Calculated properties

At the r2SCAN level, tetragonal YZr2Ga4 in I4/mmm, #139 shows a colour CIELAB (L*) of 74, a colour CIELAB (a*) of -2, a colour CIELAB (b*) of -2 and a colour CIELAB (C*) of 3.
At the r2SCAN level, orthorhombic Mg6NiCu in Amm2, #38 shows a colour CIELAB (L*) of 90, a colour CIELAB (a*) of 1, a colour CIELAB (b*) of -1 and a colour CIELAB (C*) of 1.
At the r²SCAN+rVV10 level, monoclinic Ba6RhAu in C2/m, #12 shows a colour CIELAB (L*) of 75, a colour CIELAB (a*) of 4, a colour CIELAB (b*) of 2 and a colour CIELAB (C*) of 5.
According to r2SCAN, tetragonal W5RuPt4 in P4/mmm, #123 has a colour CIELAB (L*) of 82, a colour CIELAB (a*) of -1, a colour CIELAB (b*) of 0.00 and a colour CIELAB (C*) of 1.
At the r2SCAN level, tetragonal MgTi2Ga2 in P4/mbm, #127 shows a colour CIELAB (L*) of 77, a colour CIELAB (a*) of -3, a colour CIELAB (b*) of 4 and a colour CIELAB (C*) of 5.
At the r2SCAN level, trigonal Y2ScS3 in P-3m1, #164 shows a colour CIELAB (L*) of 89, a colour CIELAB (a*) of -4, a colour CIELAB (b*) of 36 and a colour CIELAB (C*) of 36.
At the r2SCAN level, monoclinic Ca2PdGe in P21/m, #11 shows a colour CIELAB (L*) of 75, a colour CIELAB (a*) of 3, a colour CIELAB (b*) of 12 and a colour CIELAB (C*) of 12.
According to r2SCAN, orthorhombic La2PdPt2 in Immm, #71 has a colour CIELAB (L*) of 73, a colour CIELAB (a*) of -1, a colour CIELAB (b*) of 1 and a colour CIELAB (C*) of 1.
According to r2SCAN, tetragonal Zr2TaRh in P4/mmm, #123 has a colour CIELAB (L*) of 80, a colour CIELAB (a*) of 0.00, a colour CIELAB (b*) of 8 and a colour CIELAB (C*) of 8.
At the r2SCAN level, Y2NiPt4Al3 in P-4m2 shows a colour CIELAB (L*) of 80, a colour CIELAB (a*) of 0.00, a colour CIELAB (b*) of 7 and a colour CIELAB (C*) of 7.
According to r2SCAN, tetragonal LaY3Cu4 in P4/mmm, #123 has a colour CIELAB (L*) of 71, a colour CIELAB (a*) of 1, a colour CIELAB (b*) of 7 and a colour CIELAB (C*) of 7.
According to r2SCAN, orthorhombic MgIn in Pmma, #51 has a colour CIELAB (L*) of 92, a colour CIELAB (a*) of -1, a colour CIELAB (b*) of -4 and a colour CIELAB (C*) of 4.
At the r2SCAN level, In3Ga3Bi in R-3 shows a colour CIELAB (L*) of 93, a colour CIELAB (a*) of 0.00, a colour CIELAB (b*) of 0.00 and a colour CIELAB (C*) of 0.00.
According to r2SCAN, cubic PaFe3B in Pm-3m, #221 has a colour CIELAB (L*) of 77, a colour CIELAB (a*) of 0.00, a colour CIELAB (b*) of -2 and a colour CIELAB (C*) of 2.
According to r2SCAN, Y3RuZn2 in Cmmm has a colour CIELAB (L*) of 74, a colour CIELAB (a*) of -1, a colour CIELAB (b*) of 3 and a colour CIELAB (C*) of 3.
At the r2SCAN level, tetragonal Y2InSn2 in P4/mbm, #127 shows a colour CIELAB (L*) of 77, a colour CIELAB (a*) of 1, a colour CIELAB (b*) of -5 and a colour CIELAB (C*) of 5.
According to r2SCAN, Ba2Au6GaSi in Fm-3m has a colour CIELAB (L*) of 64, a colour CIELAB (a*) of 21, a colour CIELAB (b*) of -4 and a colour CIELAB (C*) of 22.
At the r2SCAN level, monoclinic Cu3Te4 in C2/m, #12 shows a colour CIELAB (L*) of 90, a colour CIELAB (a*) of -6, a colour CIELAB (b*) of 28 and a colour CIELAB (C*) of 29.
According to r2SCAN, orthorhombic Mg14ZnAlO16 in Pmmm, #47 has a colour CIELAB (L*) of 28, a colour CIELAB (a*) of 28, a colour CIELAB (b*) of 6 and a colour CIELAB (C*) of 29.
According to r2SCAN, Y2PdSi3 in P6/mmm has a colour CIELAB (L*) of 76, a colour CIELAB (a*) of 0.00, a colour CIELAB (b*) of 6 and a colour CIELAB (C*) of 6.
At the r2SCAN level, orthorhombic La2Pd2Ge in Immm, #71 shows a colour CIELAB (L*) of 76, a colour CIELAB (a*) of -2, a colour CIELAB (b*) of 3 and a colour CIELAB (C*) of 4.
According to r2SCAN, Cu3Al in R-3m has a colour CIELAB (L*) of 78, a colour CIELAB (a*) of 15, a colour CIELAB (b*) of 12 and a colour CIELAB (C*) of 19.
According to r2SCAN, tetragonal Co2Pt3 in I4/mmm, #139 has a colour CIELAB (L*) of 86, a colour CIELAB (a*) of -1, a colour CIELAB (b*) of 2 and a colour CIELAB (C*) of 2.
At the r2SCAN level, cubic Nb4Ni2C in Fd-3m, #227 shows a colour CIELAB (L*) of 79, a colour CIELAB (a*) of -1, a colour CIELAB (b*) of 1 and a colour CIELAB (C*) of 2.
At the r2SCAN level, hexagonal CaTa3S6 in P63/mcm, #193 shows a colour CIELAB (L*) of 63, a colour CIELAB (a*) of 2, a colour CIELAB (b*) of -8 and a colour CIELAB (C*) of 8.
According to r2SCAN, tetragonal LaAg6Zn2 in P4/mmm, #123 has a colour CIELAB (L*) of 89, a colour CIELAB (a*) of 1, a colour CIELAB (b*) of 3 and a colour CIELAB (C*) of 3.
According to r2SCAN, orthorhombic In5Ge in Cmmm, #65 has a colour CIELAB (L*) of 95, a colour CIELAB (a*) of 0.00, a colour CIELAB (b*) of 0.00 and a colour CIELAB (C*) of 0.00.
According to r2SCAN, LaAuAl3 in I4mm has a colour CIELAB (L*) of 80, a colour CIELAB (a*) of 1, a colour CIELAB (b*) of 2 and a colour CIELAB (C*) of 2.
According to r2SCAN, orthorhombic Ba3ZnIn2 in Cmmm, #65 has a colour CIELAB (L*) of 84, a colour CIELAB (a*) of -2, a colour CIELAB (b*) of 1 and a colour CIELAB (C*) of 2.
At the r2SCAN level, tetragonal ZrTaSn in I4/mmm, #139 shows a colour CIELAB (L*) of 76, a colour CIELAB (a*) of 3, a colour CIELAB (b*) of 2 and a colour CIELAB (C*) of 4.
At the r2SCAN level, monoclinic Hf2Pd3Au4 in C2/m, #12 shows a colour CIELAB (L*) of 75, a colour CIELAB (a*) of 1, a colour CIELAB (b*) of -1 and a colour CIELAB (C*) of 1.
At the r2SCAN level, trigonal CaY2 in P-3m1, #164 shows a colour CIELAB (L*) of 79, a colour CIELAB (a*) of -2, a colour CIELAB (b*) of 5 and a colour CIELAB (C*) of 5.